Computed values

formula, symmetry, system, method, remark, ⁹¹Zr isotropic hyperfine coupling constant [MHz]
monoclinic ZrO2, P21/c, "Mg on Zr's site next to Si on Zr's site, charge -1, spin 1/2, about C1 symmetry, nucleus: Zr with 7 O at 2.09 to 2.19 Å, 2.09 Å from the atom with the most spin", PBEsol on HSE06 geometries, this charge is never the stable one; the isotropic part is numerically unsure by about 3 MHz; the isotropic part lacks core polarization, 10.8